Computed values

We ran transition-state theory with Eckart tunneling on PW6B95-D3(BJ)//ωB97X-D3(BJ) on SiH₂Cl₂ + Al(C₂H₅)₃ → SiHCl₂CH₂CH₃ + AlH(C₂H₅)₂ (gas-phase ligand exchange) (remark: not checked against measurements) and found that its decadic logarithm of the reaction rate constant in cm³ per molecule per second at 100 °C in the high-pressure limit is -22.7, its decadic logarithm of the reaction rate constant in cm³ per molecule per second at 200 °C in the high-pressure limit is -21.3, its decadic logarithm of the reaction rate constant in cm³ per molecule per second at 300 °C in the high-pressure limit is -20.3 and its decadic logarithm of the reaction rate constant in cm³ per molecule per second at 400 °C in the high-pressure limit is -19.6.

When the gas-phase ligand exchange GeCl4 + Al(N(CH3)2)3 → GeCl3N(CH3)2 + Al(N(CH3)2)2Cl is calculated with transition-state theory with Eckart tunneling on r2SCAN-D4//ωB97X-D3(BJ) (remark: not checked against measurements; overstated, as the saddle lies below the reactants), the decadic logarithm of the reaction rate constant in cm³ per molecule per second at 100 °C in the high-pressure limit is -15.4, the decadic logarithm of the reaction rate constant in cm³ per molecule per second at 200 °C in the high-pressure limit is -15.3, the decadic logarithm of the reaction rate constant in cm³ per molecule per second at 300 °C in the high-pressure limit is -15.3 and the decadic logarithm of the reaction rate constant in cm³ per molecule per second at 400 °C in the high-pressure limit is -15.2.

We ran transition-state theory with Eckart tunneling on PW6B95-D3(BJ)//ωB97X-D3(BJ) on the gas-phase abstraction Ir(MeCp)(chd) + OH → Ir(cyclo[C(CH2)CHCHCHCH])(chd) + H2O (chd: 1,3-cyclohexadiene) (remark: not checked against measurements) and found that its decadic logarithm of the reaction rate constant in cm³ per molecule per second at 100 °C in the high-pressure limit is -10.9, its decadic logarithm of the reaction rate constant in cm³ per molecule per second at 200 °C in the high-pressure limit is -11.3, its decadic logarithm of the reaction rate constant in cm³ per molecule per second at 300 °C in the high-pressure limit is -11.6 and its decadic logarithm of the reaction rate constant in cm³ per molecule per second at 400 °C in the high-pressure limit is -11.8.

We ran transition-state theory with Eckart tunneling on PW6B95-D3(BJ)//ωB97X-D3(BJ) on the gas-phase ligand exchange MoCl4 + SiH3N(CH3)2 → Mo(N(CH3)2)Cl3 + SiH3Cl (remark: not checked against measurements; overstated, as the saddle lies below the reactants) and found that its decadic logarithm of the reaction rate constant in cm³ per molecule per second at 100 °C in the high-pressure limit is -15.1, its decadic logarithm of the reaction rate constant in cm³ per molecule per second at 200 °C in the high-pressure limit is -15.2, its decadic logarithm of the reaction rate constant in cm³ per molecule per second at 300 °C in the high-pressure limit is -15.3 and its decadic logarithm of the reaction rate constant in cm³ per molecule per second at 400 °C in the high-pressure limit is -15.3.

We ran transition-state theory with Eckart tunneling on PW6B95-D3(BJ)//ωB97X-D3(BJ) on the gas-phase abstraction AlH(CH3)2 + Cl → AlH(CH2)(CH3) + HCl (remark: in ωB97M-V at 300 °C it's limited by collisions, so only an upper bound; overstated, as the saddle lies below the reactants; the pair may be trapped as a complex) and found that its decadic logarithm of the reaction rate constant in cm³ per molecule per second at 100 °C in the high-pressure limit is -9.3, its decadic logarithm of the reaction rate constant in cm³ per molecule per second at 200 °C in the high-pressure limit is -9.3, its decadic logarithm of the reaction rate constant in cm³ per molecule per second at 300 °C in the high-pressure limit is -9.3 and its decadic logarithm of the reaction rate constant in cm³ per molecule per second at 400 °C in the high-pressure limit is -9.3.

When the gas-phase reaction SiCl(CH3)3 + Si(OOH)(OSiH3)3 → Si(CH3)3(OOSi(OSiH3)3) + HCl (second reactant: a molecular model of a hydroperoxide; surface modeled: silica) is calculated with transition-state theory with Eckart tunneling on ωB97M-V//ωB97X-D3(BJ) (remark: not checked against measurements), the decadic logarithm of the reaction rate constant in cm³ per molecule per second at 100 °C in the high-pressure limit is -30.6, the decadic logarithm of the reaction rate constant in cm³ per molecule per second at 200 °C in the high-pressure limit is -27.7, the decadic logarithm of the reaction rate constant in cm³ per molecule per second at 300 °C in the high-pressure limit is -25.7 and the decadic logarithm of the reaction rate constant in cm³ per molecule per second at 400 °C in the high-pressure limit is -24.4.

When the gas-phase oxidative addition Rh(C2H4)(acac) + SiH2Cl2 → Rh(SiH2Cl)(C2H4)(acac)Cl (acac: acetylacetonate) is calculated with transition-state theory with Eckart tunneling on r2SCAN-D4//ωB97X-D3(BJ) (remark: the same calculation in ωB97M-V missed its lab check on rates; in ωB97M-V at 300 °C it's limited by collisions, so only an upper bound; overstated, as the saddle lies below the reactants; may be far slower at low pressure), the decadic logarithm of the reaction rate constant in cm³ per molecule per second at 100 °C in the high-pressure limit is -9.6, the decadic logarithm of the reaction rate constant in cm³ per molecule per second at 200 °C in the high-pressure limit is -9.5, the decadic logarithm of the reaction rate constant in cm³ per molecule per second at 300 °C in the high-pressure limit is -9.5 and the decadic logarithm of the reaction rate constant in cm³ per molecule per second at 400 °C in the high-pressure limit is -9.5.

When SiCl(CH₃)₃ + Si₂H₆ → SiH(CH₃)₃ + SiH₃SiH₂Cl (gas-phase ligand exchange) is calculated with transition-state theory with Eckart tunneling on r2SCAN-D4//ωB97X-D3(BJ) (remark: not checked against measurements), the decadic logarithm of the reaction rate constant in cm³ per molecule per second at 100 °C in the high-pressure limit is -39.5, the decadic logarithm of the reaction rate constant in cm³ per molecule per second at 200 °C in the high-pressure limit is -34.2, the decadic logarithm of the reaction rate constant in cm³ per molecule per second at 300 °C in the high-pressure limit is -30.7 and the decadic logarithm of the reaction rate constant in cm³ per molecule per second at 400 °C in the high-pressure limit is -28.2.